a shorted capacitor of tetragonal (P4mm) PbTiO3 (001) between Ir-ended IrAl(001) electrodes, 17 cation planes thick, ending in TiO2, CsCl-type IrAl strained to fit the film, abrupt single-domain model | PBEsol with a finer k-mesh on r2SCAN+rVV10 geometries (remark: the same calculation in r2SCAN+rVV10 missed its lab check; the electrode is strained by up to 8.3%; carriers spilled into the film in r2SCAN+rVV10, so barriers and fields reflect a pinned band edge, not the interface; includes any change in the interface's bonding) | ferroelectric modulation of the electron barrier height (polarisation away from minus towards the electrode): 0.74 eV
a shorted capacitor of tetragonal (P4mm) BaTiO3 (001) between Ru-ended RuAl(001) electrodes, 17 cation planes thick, ending in TiO2, CsCl-type RuAl strained to fit the film, abrupt single-domain model | r2SCAN+rVV10 (remark: this method missed its lab check; the electrode is strained by up to 5.9%; carriers spilled into the film in r2SCAN+rVV10, so barriers and fields reflect a pinned band edge, not the interface; includes any change in the interface's bonding) | ferroelectric modulation of the electron barrier height (polarisation away from minus towards the electrode): 0.68 eV | change in electron Schottky barrier height on polarization reversal, scaled to a thick film (P away from minus toward the electrode): 0.93 eV | effective screening length of the electrodes: 0.119 Å
wurtzite AlN(0001) sandwiched between short-circuited Ti(0001) electrodes, 8 cation planes thick, hcp Ti strained to fit the film, single domain | LDA on r2SCAN+rVV10 geometries (remark: the same calculation in r2SCAN+rVV10 missed its lab check; the electrode is strained by up to 5.9%; an interface reacted; includes any change in the interface's bonding) | ferroelectric modulation of the electron barrier height (polarisation away from minus towards the electrode): -0.97 eV
hexagonal wurtzite GaN(0001) slab between the Ti-terminated (111) surfaces of two TiN electrodes shorted together, 8 cation layers, mismatch taken up by straining the rock-salt TiN, abrupt interfaces, no domain walls | r2SCAN+rVV10 (remark: this method missed its lab check; the electrode is strained by up to 6.6%; carriers spilled into the film in r2SCAN+rVV10, so barriers and fields reflect a pinned band edge, not the interface; includes any change in the interface's bonding) | ferroelectric modulation of the electron barrier height (polarisation away from minus towards the electrode): -0.80 eV | change in electron Schottky barrier height on polarization reversal, scaled to a thick film (P away from minus toward the electrode): -0.77 eV | effective screening length of the electrodes: -0.026 Å
wurtzite Al0.67Sc0.33N(0001) sandwiched between short-circuited Ru(0001) electrodes, 6 cation layers thick, ordered alloy with zigzag minority-cation chains, hcp Ru strained to match the film, single domain, abrupt interfaces | r2SCAN+rVV10 (remark: this method missed its lab check; the film is so thin that its interfaces distort its middle; includes any change in the interface's bonding) | ferroelectric modulation of the electron barrier height (polarisation away from minus towards the electrode): -0.50 eV | change in electron Schottky barrier height on polarization reversal, scaled to a thick film (P away from minus toward the electrode): -0.48 eV | effective screening length of the electrodes: -0.020 Å
short-circuited MoN(0001)/Pca2_1-ZrO2(001)/MoN(0001) heterostructure with each electrode terminated by its N plane, 8 cation layers thick, NiAs-type MoN strained to match the film, abrupt interfaces, single domain, polarization referenced to cubic fluorite | RPBE on r2SCAN+rVV10 geometries (remark: the same calculation in r2SCAN+rVV10 missed its lab check; the electrode is strained by up to 7.6%; an electrode reconstructed; includes any change in the interface's bonding) | ferroelectric modulation of the electron barrier height (polarisation away from minus towards the electrode): -1.37 eV
a shorted capacitor of polar (Pca21) HfO2 (001) between Si-ended NiSi2(001) electrodes, 8 cation planes thick, fluorite-type NiSi2 strained to fit the film, abrupt single-domain model, polarization counted from cubic fluorite | LDA on r2SCAN+rVV10 geometries (remark: the same calculation in r2SCAN+rVV10 missed its lab check; the electrode is strained by up to 6.7%; an electrode reconstructed; includes any change in the interface's bonding) | ferroelectric modulation of the electron barrier height (polarisation away from minus towards the electrode): 0.15 eV
tetragonal PbTiO3(001) thin film (space group P4mm) with platinum (001) top and bottom electrodes shorted together, 9 cation planes thick, ending in PbO, fcc Pt strained to fit the film, abrupt single-domain model | TASK on r2SCAN+rVV10 geometries (remark: the same calculation in r2SCAN+rVV10 missed its lab check; the film is so thin that its interfaces distort its middle; includes any change in the interface's bonding) | ferroelectric modulation of the electron barrier height (polarisation away from minus towards the electrode): 0.35 eV
Mo(110)/wz-Al0.67Sc0.33N(0001)/Mo(110) heterostructure under short-circuit conditions, 8 cation planes thick, ordered alloy with zigzag chains of the rarer cation, bcc Mo strained to fit the film, abrupt single-domain model, with 1 N added for each outermost cation at its top interface, at the bottom electrode | RPBE on r2SCAN+rVV10 geometries (remark: the same calculation in r2SCAN+rVV10 missed its lab check; an electrode reconstructed; includes any change in the interface's bonding) | ferroelectric modulation of the electron barrier height (polarisation away from minus towards the electrode): -0.17 eV
tetragonal BaTiO3(001) thin film (space group P4mm) with palladium (001) top and bottom electrodes shorted together, 17 cation planes thick, ending in TiO2, fcc Pd strained to fit the film, abrupt single-domain model | PBEsol with a finer k-mesh on r2SCAN+rVV10 geometries (remark: the same calculation in r2SCAN+rVV10 missed its lab check; carriers spilled into the film in r2SCAN+rVV10, so barriers and fields reflect a pinned band edge, not the interface; includes any change in the interface's bonding) | ferroelectric modulation of the electron barrier height (polarisation away from minus towards the electrode): 0.48 eV
short-circuited WN(0001)/Pca2_1-HfO2(111)/WN(0001) heterostructure with each electrode terminated by its W plane, 6 cation layers thick, NiAs-type WN strained to match the film, abrupt interfaces, single domain, polarization referenced to cubic fluorite | spin-polarized r2SCAN+rVV10 on geometries relaxed without spin (remark: the same calculation in r2SCAN+rVV10 missed its lab check; the electrode is strained by up to 5.0%; includes any change in the interface's bonding) | ferroelectric modulation of the electron barrier height (polarisation away from minus towards the electrode): -0.73 eV
polar Pca2_1 Hf0.5Zr0.5O2(001) slab between the (110) faces of two molybdenum electrodes shorted together, 8 cation planes thick, ordered alloy, bcc Mo strained to fit the film, abrupt single-domain model, polarization counted from cubic fluorite, with Ti in place of all the outermost cations at its top interface, at the top electrode | LDA on r2SCAN+rVV10 geometries (remark: the same calculation in r2SCAN+rVV10 missed its lab check; includes any change in the interface's bonding) | ferroelectric modulation of the electron barrier height (polarisation away from minus towards the electrode): -0.61 eV
FE Hf0.5Zr0.5O2(111) (Pca2_1) between (111)-oriented chromium plates with no voltage across them, monodomain ferroelectric 6 cation layers thick, bcc Cr strained to be commensurate with it, ordered cation sublattice, sharp interfaces, zero of polarization at cubic fluorite | PBEsol on r2SCAN+rVV10 geometries (remark: the same calculation in r2SCAN+rVV10 missed its lab check; the electrode is strained by up to 6.0%; sensitive to spin; includes any change in the interface's bonding) | ferroelectric modulation of the electron barrier height (polarisation away from minus towards the electrode): -0.36 eV
shorted capacitor of wurtzite Al0.67Sc0.33N (0001) on Pt(111) and under Ti-ended TiN(111), 8 cation planes thick, ordered alloy with zigzag chains of the rarer cation, fcc Pt and rock-salt TiN strained to fit the film, abrupt single-domain model, at the bottom electrode | PBEsol with a finer k-mesh on r2SCAN+rVV10 geometries (remark: the same calculation in r2SCAN+rVV10 missed its lab check; the top electrode is strained by up to 5.6%; includes any change in the interface's bonding) | ferroelectric modulation of the electron barrier height (polarisation away from minus towards the electrode): -0.36 eV
shorted capacitor of polar (Pca21) Hf0.5Zr0.5O2 (001) on Ti-ended TiN(111) and under W(110), 8 cation planes thick, ordered alloy, rock-salt TiN and bcc W strained to fit the film, abrupt single-domain model, polarization counted from cubic fluorite, at the top electrode | PBEsol on r2SCAN+rVV10 geometries (remark: the same calculation in r2SCAN+rVV10 missed its lab check; includes any change in the interface's bonding) | ferroelectric modulation of the electron barrier height (polarisation away from minus towards the electrode): -0.49 eV
wurtzite AlN(0001) sandwiched between short-circuited Ru(0001) electrodes, 8 cation planes thick, hcp Ru strained to fit the film, abrupt single-domain model | PBEsol with a finer k-mesh on r2SCAN+rVV10 geometries (remark: the same calculation in r2SCAN+rVV10 missed its lab check; sensitive to the k-mesh; includes any change in the interface's bonding) | ferroelectric modulation of the electron barrier height (polarisation away from minus towards the electrode): -0.13 eV
a shorted capacitor of polar (Pca21) Hf0.5Zr0.5O2 (001) between Ta-ended TaC(111) electrodes, 8 cation planes thick, ordered alloy, rock-salt TaC strained to fit the film, abrupt single-domain model, polarization counted from cubic fluorite | spin-polarized r2SCAN+rVV10 on geometries relaxed without spin (remark: the same calculation in r2SCAN+rVV10 missed its lab check; includes any change in the interface's bonding) | ferroelectric modulation of the electron barrier height (polarisation away from minus towards the electrode): -0.60 eV
tetragonal BaTiO3(001) thin film (space group P4mm) with platinum (001) top and bottom electrodes shorted together, 21 cation planes thick, ending in TiO2, fcc Pt strained to fit the film, abrupt single-domain model | TASK on r2SCAN+rVV10 geometries (remark: the same calculation in r2SCAN+rVV10 missed its lab check; carriers spilled into the film in r2SCAN+rVV10, so barriers and fields reflect a pinned band edge, not the interface; includes any change in the interface's bonding) | ferroelectric modulation of the electron barrier height (polarisation away from minus towards the electrode): 0.75 eV
a shorted capacitor of tetragonal (P4mm) PbTiO3 (001) between SrO-ended SrMoO3(001) electrodes, 17 cation planes thick, ending in TiO2, cubic perovskite SrMoO3 strained to fit the film, abrupt single-domain model | PBEsol on r2SCAN+rVV10 geometries (remark: the same calculation in r2SCAN+rVV10 missed its lab check; sensitive to the k-mesh; carriers spilled into the film in r2SCAN+rVV10, so barriers and fields reflect a pinned band edge, not the interface; includes any change in the interface's bonding) | ferroelectric modulation of the electron barrier height (polarisation away from minus towards the electrode): 0.99 eV
hexagonal wurtzite Zn0.67Mg0.33O(0001) slab between the N-terminated (111) surfaces of two TiN electrodes shorted together, tFE = 8 cation layers, ordered alloy (minority-cation zigzag chains), B1-TiN strained to match the FE, single domain, abrupt electrode/FE interfaces | RPBE on r2SCAN+rVV10 geometries (remark: the same calculation in r2SCAN+rVV10 missed its lab check; the electrode is strained by up to 6.1%; an electrode reconstructed; a band edge is near the Fermi level in r2SCAN+rVV10, so carriers may spill into the film; includes any change in the interface's bonding) | ferroelectric modulation of the electron barrier height (polarisation away from minus towards the electrode): -0.72 eV
a shorted capacitor of wurtzite GaN (0001) between Ti(0001) electrodes, 8 cation planes thick, hcp Ti strained to fit the film, single domain | LDA on r2SCAN+rVV10 geometries (remark: the same calculation in r2SCAN+rVV10 missed its lab check; an electrode reconstructed; an interface reacted; carriers spilled into the film in r2SCAN+rVV10, so barriers and fields reflect a pinned band edge, not the interface; includes any change in the interface's bonding) | ferroelectric modulation of the electron barrier height (polarisation away from minus towards the electrode): -1.17 eV
Rh(111)/wz-Al0.67Sc0.33N(0001)/Rh(111) heterostructure under short-circuit conditions, tFE = 8 cation layers, ordered alloy (minority-cation zigzag chains), Rh (fcc) strained to the FE, abrupt interfaces, single domain | r2SCAN+rVV10 (remark: this method missed its lab check; includes any change in the interface's bonding) | ferroelectric modulation of the electron barrier height (polarisation away from minus towards the electrode): -0.06 eV | change in electron Schottky barrier height on polarization reversal, scaled to a thick film (P away from minus toward the electrode): -0.06 eV | effective screening length of the electrodes: -0.003 Å
polar Pca2_1 Hf0.5Zr0.5O2(111) slab between the (0001) faces of two ruthenium electrodes shorted together, 8 cation monolayers, chemically ordered, hcp Ru epitaxially strained to the ferroelectric, atomically sharp interfaces, monodomain, P referenced to the Fm-3m fluorite phase | r2SCAN+rVV10 (remark: this method missed its lab check; includes any change in the interface's bonding) | ferroelectric modulation of the electron barrier height (polarisation away from minus towards the electrode): -0.22 eV | change in electron Schottky barrier height on polarization reversal, scaled to a thick film (P away from minus toward the electrode): -0.21 eV | effective screening length of the electrodes: -0.029 Å
short-circuited VN(111)/Pca2_1-HfO2(001)/VN(111) heterostructure with each electrode terminated by its V plane, film thickness 8 cation planes, misfit strain taken up by rock-salt VN, sharp interfaces, no domain walls, P measured from cubic fluorite | LDA on r2SCAN+rVV10 geometries (remark: the same calculation in r2SCAN+rVV10 missed its lab check; includes any change in the interface's bonding) | ferroelectric modulation of the electron barrier height (polarisation away from minus towards the electrode): -0.31 eV
a shorted capacitor of tetragonal (P4mm) BaTiO3 (001) between IrO2-ended SrIrO3(001) electrodes, 17 cation planes thick, ending in BaO, cubic perovskite SrIrO3 strained to fit the film, abrupt single-domain model | RPBE on r2SCAN+rVV10 geometries (remark: the same calculation in r2SCAN+rVV10 missed its lab check; a band edge is near the Fermi level in r2SCAN+rVV10, so carriers may spill into the film; includes any change in the interface's bonding) | ferroelectric modulation of the electron barrier height (polarisation away from minus towards the electrode): 0.72 eV
a shorted capacitor of wurtzite Al0.67Sc0.33N (0001) between Pt(111) electrodes, 8 cation planes thick, ordered alloy with zigzag chains of the rarer cation, fcc Pt strained to fit the film, single domain, with 1 N added for each outermost cation at its top interface, at the top electrode | LDA on r2SCAN+rVV10 geometries (remark: the same calculation in r2SCAN+rVV10 missed its lab check; an interface reacted; includes any change in the interface's bonding) | ferroelectric modulation of the electron barrier height (polarisation away from minus towards the electrode): 0.44 eV
a shorted capacitor of tetragonal (P4mm) PbTiO3 (001) between SrO-ended SrVO3(001) electrodes, 17 cation planes thick, ending in TiO2, cubic perovskite SrVO3 strained to fit the film, abrupt single-domain model | PBEsol with a finer k-mesh on r2SCAN+rVV10 geometries (remark: the same calculation in r2SCAN+rVV10 missed its lab check; sensitive to spin; carriers spilled into the film in r2SCAN+rVV10, so barriers and fields reflect a pinned band edge, not the interface; includes any change in the interface's bonding) | ferroelectric modulation of the electron barrier height (polarisation away from minus towards the electrode): 1.15 eV
hexagonal wurtzite Al0.67Sc0.33N(0001) slab between the Ta-terminated (111) surfaces of two TaC electrodes shorted together, tFE = 8 cation layers, ordered alloy (minority-cation zigzag chains), B1-TaC strained to match the FE, single domain, abrupt electrode/FE interfaces | spin-polarized r2SCAN+rVV10 on geometries relaxed without spin (remark: the same calculation in r2SCAN+rVV10 missed its lab check; carriers spilled into the film in r2SCAN+rVV10, so barriers and fields reflect a pinned band edge, not the interface; includes any change in the interface's bonding) | ferroelectric modulation of the electron barrier height (polarisation away from minus towards the electrode): 1.24 eV
tetragonal PbTiO3(001) thin film (space group P4mm) with iridium (001) top and bottom electrodes shorted together, 17 cation planes thick, ending in PbO, fcc Ir strained to fit the film, abrupt single-domain model | RPBE on r2SCAN+rVV10 geometries (remark: the same calculation in r2SCAN+rVV10 missed its lab check; includes any change in the interface's bonding) | ferroelectric modulation of the electron barrier height (polarisation away from minus towards the electrode): -0.17 eV
a shorted capacitor of polar (Pca21) HfO2 (001) between O-ended IrO2(100) electrodes, 8 cation planes thick, rutile IrO2 strained to fit the film, abrupt single-domain model, polarization counted from cubic fluorite | LDA on r2SCAN+rVV10 geometries (remark: the same calculation in r2SCAN+rVV10 missed its lab check; the electrode is strained by up to 5.1%; includes any change in the interface's bonding) | ferroelectric modulation of the electron barrier height (polarisation away from minus towards the electrode): 1.77 eV
hexagonal wurtzite AlN(0001) slab between the Ti-terminated (111) surfaces of two TiN electrodes shorted together, 16 cation layers, mismatch taken up by straining the rock-salt TiN, abrupt interfaces, no domain walls | PBEsol on r2SCAN+rVV10 geometries (remark: the same calculation in r2SCAN+rVV10 missed its lab check; sensitive to spin; includes any change in the interface's bonding) | ferroelectric modulation of the electron barrier height (polarisation away from minus towards the electrode): -0.28 eV
hexagonal wurtzite Al0.67Sc0.33N(0001) slab between the Ti-terminated (111) surfaces of two TiN electrodes shorted together, 8 cation planes thick, ordered alloy with zigzag chains of the rarer cation, rock-salt TiN strained to fit the film, abrupt single-domain model, with 1/3 N removed for each outermost cation at its top interface, at the bottom electrode | LDA on r2SCAN+rVV10 geometries (remark: the same calculation in r2SCAN+rVV10 missed its lab check; the electrode is strained by up to 5.6%; a band edge may be pinned at the Fermi level; includes any change in the interface's bonding) | ferroelectric modulation of the electron barrier height (polarisation away from minus towards the electrode): -1.04 eV